Calculated properties

At the LAK on r²SCAN geometries level, an O atom (bonded to 2 In and 3 Zn; 3.39 Å from the defect) at an O vacancy holding one H (charge +1; as H on metal; the missing O was bonded to 1 In, 1 Ga and 1 Zn; nearest metals Ga at 1.7 Å, Zn at 2.0 Å, In at 2.3 Å, Ga at 2.8 Å and Ga at 3.3 Å) in amorphous InGaZnO4 of low density (5.53 g/cm³) (remark: such values missed their lab check; a learned potential made the glass; includes a lasting rearrangement of the glass) shows a C_Q (e²qQ/h) of ¹⁷O of -1.54 MHz.